Calculated properties

orthorhombic Zn2VO4 (Imma) by r²SCAN+U → energy to create one oxygen vacancy on a crystal facet 4.77 eV
orthorhombic Al2VO5 (Cmcm), element: O, u: V 3 by r²SCAN+U with 3 eV on V → energy to create one oxygen vacancy on a crystal facet 2.03 eV
perovskite calcium manganite (Pnma), element: O, face: (0 1 0) by r²SCAN+U → energy to create one oxygen vacancy on a crystal facet 1.02 eV
CdTiO3 (Pna21) by DFT (r2SCAN) → energy to create one oxygen vacancy on a crystal facet 3.85 eV
β-gadolinium molybdate (P-42_1m) by r²SCAN+U → energy to create one oxygen vacancy on a crystal facet 3.63 eV
scheelite holmium orthovanadate by DFT (r2SCAN) → energy to create one oxygen vacancy on a crystal facet 4.32 eV
tetragonal MgMn5O8 (I-4m2), element: O, face: (1 0 0) by r²SCAN+U → energy to create one oxygen vacancy on a crystal facet 1.98 eV
tetragonal CaCu2O4 (I4_1/a), element: O, face: (1 0 1) by DFT (r2SCAN) → energy to create one oxygen vacancy on a crystal facet 0.24 eV
monoclinic Mn2Te3O8 (C2/c) by r²SCAN+U → energy to create one oxygen vacancy on a crystal facet 3.13 eV
rhombohedral Y3VO6 (R-3) by r²SCAN+U → energy to create one oxygen vacancy on a crystal facet 4.69 eV
rhombohedral BaNi4O8 (R-3m) by r²SCAN+U → energy to create one oxygen vacancy on a crystal facet 1.17 eV
orthorhombic Y2MoO6 (P2_12_12_1), element: O, face: (1 0 1) by r²SCAN+U → energy to create one oxygen vacancy on a crystal facet 1.63 eV
orthorhombic BaCaV2O7 (Pnma) by r²SCAN+U → energy to create one oxygen vacancy on a crystal facet 4.23 eV
monoclinic Er2Te4O11 (C2/c) by DFT (r2SCAN) → energy to create one oxygen vacancy on a crystal facet 2.65 eV
rhombohedral Mo2O3 (molybdenum(III) oxide) (R-3c) by r²SCAN+U → energy to create one oxygen vacancy on a crystal facet 4.68 eV
Sr2NiWO6 (I4/m) by r²SCAN+U → energy to create one oxygen vacancy on a crystal facet 3.93 eV
Ba4Zr3TiO12 (P4/mmm) by DFT (r2SCAN) → energy to create one oxygen vacancy on a crystal facet 5.59 eV
orthorhombic LuVO3 (Pnma) by r²SCAN+U → energy to create one oxygen vacancy on a crystal facet 5.09 eV
YIG garnet, element: O, face: (1 1 0) by r²SCAN+U → energy to create one oxygen vacancy on a crystal facet 1.13 eV
rock salt magnesium oxide by r²SCAN+U → energy to create one oxygen vacancy on a crystal facet 6.80 eV
Ca6SnO8 (Fm-3m) by DFT (r2SCAN) → energy to create one oxygen vacancy on a crystal facet 4.03 eV
orthorhombic lutetium molybdate by DFT (r2SCAN) → energy to create one oxygen vacancy on a crystal facet 4.49 eV
Y5Mo2O12 (C2) by r²SCAN+U → energy to create one oxygen vacancy on a crystal facet 4.04 eV
monoclinic magnesium tungstate by r²SCAN+U → energy to create one oxygen vacancy on a crystal facet 5.39 eV
V4Si4O13 (P-1) by r²SCAN+U → energy to create one oxygen vacancy on a crystal facet 5.11 eV
Al2WO6 (P42/mnm) by r²SCAN+U → energy to create one oxygen vacancy on a crystal facet 2.10 eV
Sr3PbO4 (Pmn21) by DFT (r2SCAN) → energy to create one oxygen vacancy on a crystal facet 4.80 eV
Ti2V4O9 (P-3c1) by r²SCAN+U → energy to create one oxygen vacancy on a crystal facet 5.80 eV
cubic Sr6SnO8 (Fm-3m) by DFT (r2SCAN) → energy to create one oxygen vacancy on a crystal facet 3.94 eV
orthorhombic TaVO5 (Pnma), element: O by r²SCAN+U → energy to create one oxygen vacancy on a crystal facet 3.34 eV
orthorhombic Cs2CoO3 (Cmce) by DFT (r2SCAN) → energy to create one oxygen vacancy on a crystal facet 1.94 eV
tetragonal Gd2MoO6 (I4_1/acd), element: O by r²SCAN+U → energy to create one oxygen vacancy on a crystal facet 3.33 eV